{"formula": "ordered Sn0.25Ge0.5Si0.25Te0.5S1.5", "sg": "P1, no. 1", "xc": "PBEsol+D3(BJ)", "remark": "doubtful: it includes the strain energy of another functional's geometry", "ΔE_mix vs. P-4 SnGe2SiTe8 and P-4 SnGe2SiS8 [meV/atom]": 22.92}